Calculated properties

gas-phase reaction Fe(CO)4(CNMe) → Fe(CO)3(CNMe) + CO, CNMe: methyl isocyanide / r2SCAN-D4//PBE0-D3(BJ) (remark: this method missed its lab check; a ground state's spin is unsure) / bond dissociation enthalpy at 298 K 184.8 kJ/mol
gas-phase reaction SbH2(OEt) → SbH2 + OEt / ωB97M-V//PBE0-D3(BJ) (remark: not checked against measurements) / bond dissociation enthalpy at 298 K 263.6 kJ/mol / Gibbs energy of reaction at 298 K and 1 bar 211 kJ/mol / Gibbs energy of reaction at 500 K and 1 bar 175 kJ/mol / Gibbs energy of reaction at 700 K and 1 bar 139 kJ/mol
gas-phase reaction TaCl4(NH2) → TaCl4 + NH2 / ωB97M(2)//PBE0-D3(BJ) (remark: not checked against measurements) / bond dissociation enthalpy at 298 K 360.4 kJ/mol
gas-phase reaction Hf(MeCp)2Me(OMe) → Hf(MeCp)2Me + OMe / PBE0-D3(BJ) (remark: not checked against measurements) / bond dissociation enthalpy at 298 K 423.2 kJ/mol / reaction entropy at 298 K and 1 bar 185 J/(mol K)